Calculated properties

Task: estimate the r²SCAN result for rhombohedral Sc2In2S (space group R-3m).
Answer: lowest q = 0 optical phonon frequency ν_opt (minus sign if imaginary) 51.06 cm⁻¹

Task: estimate the HSE06 result for TiW3 (space group Immm).
Answer: lowest q = 0 optical phonon frequency ν_opt (minus sign if imaginary) 147.8 cm⁻¹

Q: What does AM05 give for tetragonal ScNaTe2 (space group P-421m) (in the unit cell of ScAgTe2)?
A: The lowest q = 0 optical phonon frequency ν_opt (minus sign if imaginary) is -74.07 cm⁻¹.

Task: estimate the PBEsol result for Ba6HfO8 (space group Fm-3m).
Answer: lowest q = 0 optical phonon frequency ν_opt (minus sign if imaginary) 20.97 cm⁻¹, average high-frequency dielectric constant 3.986, zero-frequency electronic refractive index (directional average) 1.996 and birefringence Δn (n_e − n_o) 0.000

Q: What does rVV10 give for tetragonal ordered AuBr0.5I0.5 (space group P-421m) (ε_[110] = -1%, uniaxial)?
A: The lowest q = 0 optical phonon frequency ν_opt (minus sign if imaginary) is 20.14 cm⁻¹.

Q: What does MACE-MPA-0 (machine-learned potential) give for TiAl3-type VPd3 ((001) plane strained biaxially by +2%)?
A: The lowest q = 0 optical phonon frequency ν_opt (minus sign if imaginary) is 104.5 cm⁻¹.

Q: What does BEEF-vdW give for trigonal RbMgSbI6 (space group P312) (at 8 GPa)?
A: The lowest q = 0 optical phonon frequency ν_opt (minus sign if imaginary) is -42.18 cm⁻¹.

Q: What does r²SCAN give for trigonal PbRuTeO6 (space group P312)?
A: The lowest q = 0 optical phonon frequency ν_opt (minus sign if imaginary) is 73.03 cm⁻¹.